Simulation summary

* cubic Sc-Re compound ScRe2 (Fd-3m): Ziman's formula (on r2SCAN's electron-phonon coupling, with PBEsol's spin-orbit correction) temperature coefficient of the phonon-limited resistivity at 300 K (r2SCAN, with any spin-orbit correction) 0.361 % per K
* cubic ZnMnCr4S8 (zinc manganese chromium sulfide) (F-43m): DFT-r2SCAN r2SCAN BTE mean free path Λ50 at 50% thermal conductivity accumulation at 300 K 177.2 nm, four-phonon scattering rate of heat-carrying phonons normalized to their total rate at 300 K (Boltzmann equation, r2SCAN functional) 5.0 %